Simulation summary

According to r²SCAN+rVV10, L21 SnNi2Mg (partner: MgO(001), face: (1 1 0)) has an adhesion energy per unit area on MgO(001) at the r²SCAN+rVV10 level of 0.66 J/m2, a r2SCAN+rVV10 wetting ratio with MgO(001) of 0.24 and an interface energy γ_int on MgO(001) from r²SCAN+rVV10 of 1.96 J/m2.